First-principles data

1. Si2H6(ads) → 2 SiH3(ads) on Mo(110) with 3.6 preadsorbed Br atoms per nm², lateral cell area: 1.12 nm²: optB88-vdW//rev-vdW-DF2 (remark: the same calculation in rev-vdW-DF2 missed its lab check on clean surfaces' barriers; an adsorbed state may be short-lived; only an estimate, as no saddle converged; further bonds break past the saddle; the top lies below the separated reactants or products) reverse activation energy relative to the separately adsorbed products 1.90 eV
2. splitting of surface-bound SiH into hydrogen and silicon adatoms on the (0001) face of ruthenium precovered with 11.8 fluorine atoms per square nanometer, lateral cell area: 1.02 nm²: r²SCAN+rVV10//rev-vdW-DF2 (remark: the same calculation in rev-vdW-DF2 missed its lab check on clean surfaces' barriers; only an estimate, as no saddle converged) reverse activation energy relative to the separately adsorbed products 0.09 eV, difference in gas-referenced transition-state energy between the covered and clean surfaces (covered − clean) 2.04 eV
3. the reaction Rh(CO)4* → Rh(CO)3* + CO* on Rh(111) precovered with 4.0 O per nm², 1.01 nm² cell: r²SCAN+rVV10//rev-vdW-DF2 (remark: the same calculation in rev-vdW-DF2 missed its lab check on clean surfaces' barriers; the layer rearranges into a higher form than its reference, and a lower one may exist; the search may have missed a lower arrangement of the layer; the slab's lower magnetic state isn't used) reverse activation energy relative to the separately adsorbed products 0.74 eV